Simulation summary

Q: What does r2SCAN shifted to the HSE06 gap + spin-orbit coupling give for Ag3Bi3Se8Zr [R-3m, No. 166]?
A: The n(E ⊥ c) at 589 nm is 4.74 and the refractive index n_c at 589 nm is 4.98.

Q: What does r2SCAN+rVV10 shifted to the HSE06 gap give for C10H8F6N8O [Cc, No. 9]?
A: The n at 589 nm along the indicatrix axis 40° from the crystallographic c axis is 1.46, the refractive index along the b axis at 589 nm is 1.78 and the 589 nm refractive index along an indicatrix axis inclined at 38° to a is 1.83.

Q: What does r2SCAN shifted to the HSE06 gap give for AsLaSe3 [Pnma, No. 62]?
A: The a-axis refractive index at 589 nm is 5.39, the refractive index along the b axis at 589 nm is 5.76 and the refractive index n_c at 589 nm is 5.11.

Task: estimate the r2SCAN+rVV10 shifted to the HSE06 gap result for Cl7Sc3Te [P3m1, No. 156].
Answer: n(E ⊥ c) at 589 nm 2.15 and refractive index n_c at 589 nm 2.06

Task: estimate the r2SCAN+rVV10 shifted to the HSE06 gap result for C15H8BrNS2 [P-1, No. 2].
Answer: principal refractive index at 589 nm (8° from b) 1.61, 589 nm refractive index along an indicatrix axis inclined at 32° to a 2.17 and n at 589 nm along the indicatrix axis 27° from the crystallographic c axis 2.59

Task: estimate the r2SCAN shifted to the HSE06 gap result for Ag2Se2Sr [I4/mmm, No. 139].
Answer: n(E ⊥ c) at 589 nm 2.91 and refractive index n_c at 589 nm 3.85

Q: What does r2SCAN+U shifted to the HSE06 gap give for F6MoRbSn [Imma, No. 74]?
A: The a-axis refractive index at 589 nm is 1.68, the refractive index along the b axis at 589 nm is 1.73 and the refractive index n_c at 589 nm is 1.71.

Task: estimate the r2SCAN+U shifted to the HSE06 gap result for AuF6Ni [R-3, No. 148].
Answer: n(E ⊥ c) at 589 nm 2.19 and refractive index n_c at 589 nm 2.32